Hf2VS4Te2 in C2/m
functional: HISS
largest spin moment on one atom: 1.843 μB

YFeF₆(001) surface in Fm-3m, 8.2 Å film
functional: HISS
largest spin moment on one atom: 4.169 μB

La₂YIrO₇ in Ama2
functional: HSE06
largest spin moment on one atom: 1.046 μB

Cs₂NaTiCl₆(110) surface in Fm-3m, 10.9 Å film
functional: HSE06
largest spin moment on one atom: 0.875 μB